[PBEsol] Ag10Au2In3Sn (space group Pmmm) (remark: doubtful): electronic density of states near the Fermi level (within about 0.4 eV) = 0.342 states/eV per atom
[PBEsol] CaIn2 (space group P63/mmc), biaxially strained by +4.5% in the (11-20) plane: electronic density of states near the Fermi level (within about 0.2 eV) = 0.189 states/eV per atom, ΔE vs. the undeformed cell = 24.09 meV per atom, average in-plane normal stress (+ tensile, − compressive) = 3.027 GPa
[optPBE-vdW] TaRu2P2 (space group P-3m1): volume per atom = 15.2 Å³/atom
[r²SCAN+D4] Cu2InAlO4 (space group P2/m), biaxially strained by -1% in the (100) plane: CBM effective mass = 0.58 m0
[rev-vdW-DF2] Ti4SnS10 (space group C2/m), cell parameters taken from Hf4SnS10: mh* (harmonic average over directions) = 0.901 m0
[B3LYP] 4H-silicon carbide, starting from P63mc structure 2: theoretical smallest direct gap = 5.030 eV [measured: SiC (3C, F-43m): smallest direct gap = 6.0 eV (298 K)]
[HSE06] Ba4SiGe3 (space group Cm), +0.8% uniaxial strain along [010]: volume per atom = 32.9 Å³/atom
[RPA@r²SCAN] CaGeTe2 (space group P4/mmm): formation energy = -0.86 eV/atom
[PBEsol+DMFT] Sr2VO4 (space group I4/mmm), cell parameters taken from Sr2SiO4: largest local d moment surviving at long times in the paramagnet = 0.613 μ_B, max. d-shell μ_inst = 1.568 μ_B, quasi-particle mass in units of the bare band mass = 1.982
[r2SCAN] GeC (germanium carbide) (space group P3m1): volume per atom = 13.0 Å³/atom
[r2SCAN] Ca2Ag2Bi2Se3S3 (space group Pm): D_calc = 5.582 g/cc, average nearest-neighbor distance = 2.695 angstrom, a-axis lattice constant = 7.255 angstrom, length of lattice vector b = 4.139 angstrom, unit cell dimension c = 10.63 angstrom, conventional unit-cell parameter β = 102.6 degrees
[PET-OMat-S (machine-learned potential)] CsHgN3O6 (space group R3), biaxially strained by -4.5% in the (0001) plane: volume per atom = 16.1 Å³/atom
[r2SCAN] Al4Zr2C5 (space group R-3m), under uniaxial strain of +1% in the [1-100] direction: average lateral strain = -0.208 %
[HSE06] Pb5GeO8 (space group P-1), biaxially strained by +2% in the (001) plane: theoretical smallest direct gap = 3.304 eV
[r2SCAN] Sn7Ge4C (space group P3m1): formation energy = 0.40 eV/atom
[HSE06] BaPdBi2 (space group Cmcm): volume per atom = 30.8 Å³/atom